Computed values

LAK on r2SCAN geometries gives an O atom (bonded to 1 In, 1 Ga and 1 Zn at 1.85 to 2.11 Å) in InGaZnO4 in a low-density amorphous state at 4.75 g/cm³ (melt-quench model no. 2, without defects) (remark: such values missed their lab check; a learned potential made the glass) a C_Q(¹⁷O) of 4.76 MHz.